compound	functional	remark	result
Mn/Au(100), single adatom at a close-packed step	transition-state theory on RPBE with r2SCAN+rVV10's prefactor	the same calculation in r2SCAN+rVV10 missed its lab check on barriers; the prefactor is assumed, and may be tenfold off	rate per path of descending the step by exchange (25 °C) 5.6e+10 s⁻¹; rate per path of descending the step by exchange (100 °C) 1.3e+11 s⁻¹
single Re adatom at a B-type step on Re(0001)	transition-state theory on PBEsol with r2SCAN+rVV10's prefactor	the same calculation in r2SCAN+rVV10 missed its lab check on barriers; the prefactor is assumed, and may be tenfold off	rate per path of descending the step by exchange (25 °C) 0.33 s⁻¹; rate per path of descending the step by exchange (100 °C) 130 s⁻¹; rate per path of descending the step by exchange (250 °C) 110000 s⁻¹; rate per path of descending the step by exchange (400 °C) 4.8e+06 s⁻¹
lone In adatom on stepped Pd(111) at the B step (triangular microfacet)	transition-state theory on RPBE with PBEsol's prefactor	the same calculation in r2SCAN+rVV10 missed its lab check on barriers; the slab's magnetism may be an artefact; the prefactor is assumed, and may be tenfold off	rate per path of descending the step by exchange (25 °C) 3.3e+06 s⁻¹; rate per path of descending the step by exchange (100 °C) 4.5e+07 s⁻¹; rate per path of descending the step by exchange (250 °C) 8.7e+08 s⁻¹; rate per path of descending the step by exchange (400 °C) 4.5e+09 s⁻¹
Zn/Cu(100), single adatom at a close-packed step	transition-state theory on PBEsol with r2SCAN+rVV10's prefactor	the same calculation in r2SCAN+rVV10 missed its lab check on barriers; the prefactor is assumed, and may be tenfold off	rate per path of descending the step by exchange (25 °C) 130 s⁻¹; rate per path of descending the step by exchange (100 °C) 16000 s⁻¹; rate per path of descending the step by exchange (250 °C) 4.2e+06 s⁻¹; rate per path of descending the step by exchange (400 °C) 9e+07 s⁻¹
Sn/V(110), single adatom at a close-packed step	transition-state theory on PBEsol	the same calculation in r2SCAN+rVV10 missed its lab check on barriers; the prefactor is assumed, and may be tenfold off	rate per path of descending the step by exchange (25 °C) 8.3e+07 s⁻¹; rate per path of descending the step by exchange (100 °C) 5.4e+08 s⁻¹; rate per path of descending the step by exchange (250 °C) 4.7e+09 s⁻¹; rate per path of descending the step by exchange (400 °C) 1.5e+10 s⁻¹
In/Ta(110), single adatom at a close-packed step	transition-state theory on r2SCAN+rVV10 with PBEsol's prefactor	this method missed its lab check on barriers; the program warned about an electronic state; the slab's magnetism may be an artefact; the prefactor is assumed, and may be tenfold off	rate per path of descending the step by exchange (25 °C) 2.2 s⁻¹; rate per path of descending the step by exchange (100 °C) 520 s⁻¹; rate per path of descending the step by exchange (250 °C) 260000 s⁻¹; rate per path of descending the step by exchange (400 °C) 8.1e+06 s⁻¹
Co/Ir(100), single adatom at a close-packed step	transition-state theory on PBEsol with r2SCAN+rVV10's prefactor	the same calculation in r2SCAN+rVV10 missed its lab check on barriers; the prefactor is assumed, and may be tenfold off	rate per path of descending the step by exchange (25 °C) 8.5e-15 s⁻¹; rate per path of descending the step by exchange (100 °C) 2e-09 s⁻¹; rate per path of descending the step by exchange (250 °C) 0.0028 s⁻¹; rate per path of descending the step by exchange (400 °C) 7.1 s⁻¹
a single Ag adatom at a B step (with a triangular microfacet) of Rh(111)	transition-state theory on RPBE with PBEsol's prefactor	the same calculation in r2SCAN+rVV10 missed its lab check on barriers; the prefactor is assumed, and may be tenfold off	rate per path of descending the step by exchange (25 °C) 0.00041 s⁻¹; rate per path of descending the step by exchange (100 °C) 0.53 s⁻¹; rate per path of descending the step by exchange (250 °C) 1900 s⁻¹; rate per path of descending the step by exchange (400 °C) 170000 s⁻¹
Ir/Ni(100), single adatom at a close-packed step	transition-state theory on RPBE	the same calculation in r2SCAN+rVV10 missed its lab check on barriers; the adatom is metastable, as it's lower once it enters or rearranges the surface; the prefactor is assumed, and may be tenfold off	rate per path of descending the step by exchange (25 °C) 2.5 s⁻¹; rate per path of descending the step by exchange (100 °C) 650 s⁻¹; rate per path of descending the step by exchange (250 °C) 360000 s⁻¹; rate per path of descending the step by exchange (400 °C) 1.2e+07 s⁻¹
Hf/Hf(0001), single adatom at an A-type step	transition-state theory on RPBE with PBEsol's prefactor	the same calculation in r2SCAN+rVV10 missed its lab check on barriers; the slab's magnetism may be an artefact; the prefactor is assumed, and may be tenfold off	rate per path of descending the step by exchange (25 °C) 0.58 s⁻¹; rate per path of descending the step by exchange (100 °C) 170 s⁻¹; rate per path of descending the step by exchange (250 °C) 110000 s⁻¹; rate per path of descending the step by exchange (400 °C) 3.8e+06 s⁻¹
single Al adatom at an Ag-substituted B-type step of Al(111), with every second edge atom replaced by Ag	transition-state theory on r2SCAN+rVV10	this method missed its lab check on barriers; the adatom is metastable, as it's lower once it enters or rearranges the surface; the added element's arrangement is assumed; the prefactor is assumed, and may be tenfold off; only a scale, as the barrier is under 3 kT	rate per path of descending the step by exchange (250 °C) 1.2e+11 s⁻¹; rate per path of descending the step by exchange (400 °C) 2.3e+11 s⁻¹
a single Pd adatom at a B step (with a triangular microfacet) of Ti(0001)	transition-state theory on PBEsol	the same calculation in r2SCAN+rVV10 missed its lab check on barriers; the prefactor is assumed, and may be tenfold off	rate per path of descending the step by exchange (25 °C) 1.7e+07 s⁻¹; rate per path of descending the step by exchange (100 °C) 1.8e+08 s⁻¹; rate per path of descending the step by exchange (250 °C) 2.7e+09 s⁻¹; rate per path of descending the step by exchange (400 °C) 1.2e+10 s⁻¹
single ruthenium adatom at a B step with a triangular microfacet on Ru(0001), with Sn in every third edge site	transition-state theory on r2SCAN+rVV10 with PBEsol's prefactor	this method missed its lab check on barriers; the program warned about an electronic state; functionals disagree on its spin; the slab's magnetism may be an artefact; the added element's arrangement is assumed; the prefactor is assumed, and may be tenfold off	rate per path of descending the step by exchange (25 °C) 2e+06 s⁻¹; rate per path of descending the step by exchange (100 °C) 3.6e+07 s⁻¹; rate per path of descending the step by exchange (250 °C) 9.7e+08 s⁻¹; rate per path of descending the step by exchange (400 °C) 6.1e+09 s⁻¹
lone Mo adatom on stepped Co(0001) at the B step (triangular microfacet)	transition-state theory on RPBE	the same calculation in r2SCAN+rVV10 missed its lab check on barriers; the search for paths was incomplete; a saddle lies slightly off the traced path; the prefactor is assumed, and may be tenfold off; only a scale, as the barrier is under 3 kT	rate per path of descending the step by exchange (250 °C) 2e+11 s⁻¹; rate per path of descending the step by exchange (400 °C) 3.7e+11 s⁻¹
single Sb adatom at an A step (with a square microfacet) of Ag(111)	transition-state theory on PBEsol with r2SCAN+rVV10's prefactor	the same calculation in r2SCAN+rVV10 missed its lab check on barriers; the prefactor is assumed, and may be tenfold off; only a scale, as the barrier is under 3 kT	rate per path of descending the step by exchange (100 °C) 1.6e+11 s⁻¹; rate per path of descending the step by exchange (250 °C) 3.2e+11 s⁻¹; rate per path of descending the step by exchange (400 °C) 4.8e+11 s⁻¹
Sn/Mo(110), single adatom at a close-packed step	transition-state theory on r2SCAN+rVV10	this method missed its lab check on barriers; the slab's magnetism may be an artefact; the prefactor is assumed, and may be tenfold off	rate per path of descending the step by exchange (25 °C) 4.6e-06 s⁻¹; rate per path of descending the step by exchange (100 °C) 0.016 s⁻¹; rate per path of descending the step by exchange (250 °C) 180 s⁻¹; rate per path of descending the step by exchange (400 °C) 31000 s⁻¹